{"formula": "α-Bi₂SeO₅", "xc": "rVV10", "remark": "without LO-TO splitting", "ω_max(Γ) [cm^-1]": 744}
{"formula": "CaMn₂As₂", "sg": "No. 11", "xc": "HSE06", "remark": "doubtful: it relaxed to a cell whose proportions differ from the given one's by over 8%", "magnetic moment [μ_B/atom]": 2.00}
{"formula": "TlSiP", "sg": "R3m", "xc": "MACE-MPA-0 (machine-learned potential)", "remark": "without LO-TO splitting", "ω_max(Γ) [cm^-1]": 417}
{"formula": "RuIrGe₂", "sg": "No. 123", "xc": "r2SCAN", "volume [Å3/atom]": 14.1}
{"formula": "Hf₆AuSn", "sg": "No. 200", "xc": "r2SCAN", "volume [Å3/atom]": 20.8}
{"formula": "Pb2Fe2OS2F2", "sg": "I4/mmm", "case": "at 2 GPa", "xc": "PBEsol+DMFT", "largest long-lived d-shell local moment in the paramagnetic state [Bohr magnetons]": 3.767, "largest instantaneous d-shell magnetic moment [Bohr magnetons]": 3.802}
{"formula": "IrCu₈", "sg": "No. 139", "case": "-0.75% strain applied along the [110] axis", "xc": "r2SCAN", "volume [Å3/atom]": 11.8}
{"formula": "SrBe₂P₂", "sg": "No. 139", "xc": "PET-OMat-S (machine-learned potential)", "C44 [GPa]": 20.75, "ν_H": 0.281, "polycrystalline longitudinal sound velocity [km s⁻¹]": 5.762, "S-wave velocity of the polycrystalline material [km s⁻¹]": 3.183, "Debye temperature (elastic) [K]": 411.9}
{"formula": "ordered In₀.₈₇₅Al₀.₁₂₅P", "sg": "No. 216", "xc": "PBEsol", "volume [Å3/atom]": 24.7}
{"formula": "Ti₂TaW₅", "sg": "No. 12", "xc": "EAM (force field)", "modulus of rigidity (Hill average) [GPa]": 108.9, "Young's modulus (Voigt–Reuss–Hill average) [GPa]": 280.8, "highest zone-center phonon frequency of the computed cell [cm^-1]": 290.7, "excess enthalpy over a mechanical mixture of Immm TiW₃ and Immm TiTa₃ [meV/atom]": -12.31, "ν_H": 0.289, "polycrystalline longitudinal sound velocity [km s⁻¹]": 4.936}
{"formula": "CaIr₂As₂", "sg": "No. 139", "case": "at the lattice parameters of SrIr₂As₂", "xc": "PET-MAD-S 1.6 (machine-learned potential)", "remark": "without LO-TO splitting", "ω_max(Γ) [cm^-1]": 249}
{"formula": "TiWVC₃", "sg": "No. 156", "xc": "PBEsol", "density of states within about 0.2 eV of the Fermi energy [states/eV per atom]": 0.465}